| crystal | space group | theory | remark | alloy formation enthalpy from the P21/m parent compounds LiSnBr$_{3}$ and LiPbBr$_{3}$ [meV/atom] |
|---|---|---|---|---|
| Li2SnPbBr6 | Pm | GAM | doubtful: it includes the strain energy of another functional's geometry | 0.054 |